Within r²SCAN+D3(BJ)-ATM, AgCu₉(110) [P4/mmm] (3.7 Å film) is found to have an electron work function of 4.63 eV.

A neutral cadmium vacancy (site 6 of 6) in Cd₃ZnS₄ [Pm] (32-atom cell) was studied in r2SCAN meta-GGA (remark: doubtful: the cells may be in different spin or electronic states, so their differences needn't come from the stated change), where its mean outward relaxation of the nearest neighbours around the defect equals -0.129 Å and its largest displacement of a host atom equals 0.190 Å.

Within RPA@r²SCAN, TiAuAlGa [Pmmm] is found to have an energy relative to the composition-weighted average of TiAuAl₂ and TiAuGa₂ in their P4/mmm forms of 0.927 meV per atom.

PbAt₂ [R3̄m] was studied in GGA-PBEsol, where its harmonic mean of the directional hole effective masses equals 0.554 m_e.

Lithium incorporated on the silver sublattice (6-fold site) in Zr₃Ag₃S₈ [R3̄m] (1 in 6) was studied in DFT-LDA, where its average DOS within approximately ±0.4 eV of the Fermi level equals 0.225 states/eV per atom.

Within HSEsol, PdGa₃Sn(010) [P2₁/m] (7.8 Å film) (remark: doubtful: it includes the strain energy of another functional's geometry) is found to have a γ_surf of 0.81 J/m2.

Within GAM, Ca₃ZnN [Pm3̄m] is found to have an average DOS within approximately ±0.4 eV of the Fermi level of 0.627 states/eV per atom.

Within SOGGA11, Hg substituting for Al in Ba2Al [I4/mmm] (1 in 9) (remark: doubtful: it relaxed to a cell whose proportions differ from the given one's by over 8%) is found to have a substitution energy of -0.55 eV.

HfAuAl(112̄0) [P6̄m2] (11.0 Å film) was studied in r2SCAN meta-GGA, where its average nearest-neighbor distance equals 2.683 Å, its vertical distance between the film's topmost and bottommost nuclei equals 9.214 Å and its minimum atomic pair distance r_min equals 2.487 Å.

The (100) surface of BaPtSi3 [I4mm] (11.0 Å film) was studied in DFT-LDA (remark: doubtful: it includes the strain energy of another functional's geometry), where its γ_surf equals 1.07 J/m2.

Within r2SCAN meta-GGA, scandium incorporated on the lanthanum sublattice in double perovskite La₂ZnTiO₆ (1 in 8) is found to have a substitution energy of 1.22 eV.

Phosphorus incorporated on the sulfur sublattice (site 1 of 3) in a sheet of In₂Ga₂S₃Te₃ (1 in 6) was studied in r2SCAN meta-GGA, where its a equals 3.855 Å, its lattice parameter b equals 6.767 Å, its thickness d from the bottommost to the topmost atom equals 8.151 Å, its average distance from the impurity site to the 3 nearest atoms equals 2.342 Å and its change in the in-plane area per atom equals -0.653 %.

Within SCAN+rVV10, SrMnSb₂(100) [P4/nmm] (8.7 Å film) (remark: not the ground state) is found to have a calculated bandgap of 0.00 eV.

Within HISS, the (10-11) surface of α-quartz GeO2 [P3121] (3.4 Å film) is found to have an EA of 5.61 eV.

Within r2SCAN meta-GGA, Fe₂ZnAl(100) [I4̄m2] (7.2 Å film) is found to have a γ_surf of 1.98 J/m2.

Within HSE06 hybrid DFT, Ti₃Pd₄Sb₄ [I4̄2m] is found to have a density ρ of 7.662 g/cm3, an average nearest-neighbor distance of 2.615 Å, an a of 6.148 Å, a cell parameter along the c axis of 12.11 Å and an average distance from Ti to its 4 nearest neighbors of 2.610 Å.